DFT results

trigonal KMnScF6 (potassium manganese scandium fluoride) (#163) by r²SCAN+U => formation energy -3.56 eV/atom
monoclinic Ba2YSe3 (barium yttrium selenide) (#12) by r²SCAN+rVV10 => nearest neighbours (Y–Se) 2.94 Å, nearest neighbours (Ba–Se) 3.15 Å
Mn2CuGe (P4/mmm) by r²SCAN => elastic constant (C11) 162 GPa, elastic constant (C12) 54.0 GPa, elastic constant (C13) 79.0 GPa, elastic constant (C33) 167 GPa, elastic constant (C44) 84.3 GPa, elastic constant (C66) 63.9 GPa
Mo6Ga31 (P-1) by r²SCAN => formation energy -0.12 eV/atom
V6Cr5Mn (Immm) by r²SCAN => nearest neighbours (V–Cr) 2.54 Å, nearest neighbours (V–Mn) 2.55 Å
9R elemental lithium by r²SCAN => mean Bader charge (Li) 0.83 e
tetragonal CaFeRhC2 (calcium iron rhodium carbide) (#119) by r²SCAN => volume 13.0 Å³/atom
Ni3CoTe8 (C2/m) by r²SCAN+rVV10 => interband ε2 (3 eV) 9.6, interband ε2 (5 eV) 6.0
monoclinic Cu2TiS3 (copper titanium sulfide) (#12) by HSE06 => calculated least direct gap 1.26 eV, calculated band gap with spin-orbit coupling 1.03 eV
orthorhombic CuZrTiO5 (copper zirconium titanium oxide) (#19) by r²SCAN+U => mean Bader basin volume (Cu) 10.3 Å³, mean Bader basin volume (Zr) 10.1 Å³, mean Bader basin volume (Ti) 6.8 Å³, mean Bader basin volume (O) 12.3 Å³
monoclinic BaVN3 (barium vanadium nitride) (#11) by r²SCAN => states at the Fermi level per eV per atom of its element (Ba 5d) 0.010, states at the Fermi level per eV per atom of its element (V 3d) 0.16, states at the Fermi level per eV per atom of its element (N 2p) 0.014
LaY3P4 (Cmmm) by r²SCAN => field gradient Vzz (La) 0.10 ×10²¹ V/m², field gradient's asymmetry (La) 0.40, quadrupole coupling size (La) 0.476 MHz, highest NQR line (La) 0.100 MHz